Computed values

Crystal & Case & Method & Remark & Initial-state Zn 1s binding-energy shift (relative to its element's mean in the defect-free film) [eV] & Initial-state Zn 1s binding-energy shift (relative to the same atom without the defect) [eV] \\
\hline
a-InGaZnO$_{4}$ (low density, 5.24 g/cc) & Zn atom (neighbours O at 1.87, 1.90 and 1.94 Å; nearest metal Ga at 3.12 Å; 3.5 Å from the defect) at interstitial H (charge +1; as a hydroxyl; nearest metals Zn at 2.5 Å, In at 2.7 Å, Ga at 3.2 Å, Ga at 3.4 Å and Zn at 3.5 Å) & r2SCAN meta-GGA & not checked against measurements; a learned potential made the glass; without the cell's charged background, about 0.2 eV higher per unit of positive charge; with the core hole its sign may differ & 0.92 & 1.13 \\